Calculated properties

Q: What does DFT (PBE) give for ZrNb2MoN4 in Cm?
A: The average volume per atom is 11.1 Å^3/atom.

Q: What does PET-OMat-S (machine-learned potential) give for AlCdInO₄ in Imma (ε_biax = -2.4% in the (001) plane)?
A: The energy relative to the unstrained structure is 7.519 meV atom⁻¹ and the mean in-plane stress (negative in compression) is -4.017 GPa.

Q: What does GFN1-xTB (tight binding) give for As₂B₅P₃ in R3m (ε_biax = +2% in the (0001) plane)?
A: The average volume per atom is 12.8 Å^3/atom.

Q: What does DFT (PBE) give for a two-dimensional (2D) nanosheet of ClIn?
A: The average two-dimensional elastic modulus E2D is 11.01 N/m.

Q: What does DFT (PBE) give for Al₃CuRh in P3̄m1?
A: The theoretical density is 5.330 g cm⁻³, the average nearest-neighbor distance is 2.494 Å, the lattice parameter a is 4.168 Å, the cell length c is 10.25 Å and the average distance from the Rh site to its 11 nearest neighbors is 2.635 Å.

Q: What does LDA+U give for O₆Pb₂SnTi in P4mm?
A: The hole effective mass mh* harmonically averaged over directions is 0.668 mₑ.

Q: What does HSE06@PBE give for MgO₂Zn in P3m1 (ordering with P3m1 symmetry, 38% of pairs unlike)?
A: The calculated E_gap is 3.28 eV.
Experimentally, Mg0.5Zn0.5O (alloy) has a band gap of 4.5 eV (film, metastable solid solution).

Q: What does DFT-LDA give for CoCuPt in P3m1 (ε_biax = +1.6% in the (0001) plane)?
A: The density of states within about 0.2 eV of the Fermi energy is 0.989 states/eV per atom, the average Fermi velocity is 3.475 10⁵ m/s, the spin polarization near EF is -62.19 % and the largest local spin magnetic moment μ_spin is 1.703 μ_B.

Task: estimate the PET-OMat-S (machine-learned potential) result for Sn3N4 in P31c.
Answer: bulk modulus 106 GPa
Experiment gives Sn3N4 (γ, spinel, Fd-3m) a bulk modulus of 149 GPa (equation of state).

Task: estimate the DFT (PBEsol) result for Zn4SnSiO8 in I-4 (-0.5% biaxial strain in the (110) plane).
Answer: energy relative to the unstrained structure 0.360 meV atom⁻¹ and mean in-plane stress (negative in compression) -0.853 GPa

Q: What does DFT (PBE) give for MoNb in Imma?
A: The density of states within about 0.2 eV of the Fermi energy is 0.615 states/eV per atom, the average Fermi velocity is 6.718 10⁵ m/s, the polycrystalline shear modulus in the Voigt-Reuss-Hill approximation is 81.38 GPa, the VRH Young's modulus is 216.8 GPa, the Drude plasma energy ħω_p averaged over directions is 7.215 eV and the bulk resistivity × MFP, directional mean is 7.524 10⁻¹⁶ Ω m².

Task: estimate the r²SCAN+D3(BJ) result for Hf₂S₅Se₃WZr in Pm.
Answer: density of states within about 0.4 eV of the Fermi energy 0.294 states/eV per atom